Calculated properties

When Zn7SeSTe5 (space group Cm) is calculated with r2SCAN meta-GGA, the electron effective mass m* is 0.13 mₑ.

We ran DFT (PBEsol) on GeSi7 (space group I-42m) (on the lattice of SnSi7) and found that its orientationally averaged effective hole mass (harmonic average) is 0.184 mₑ.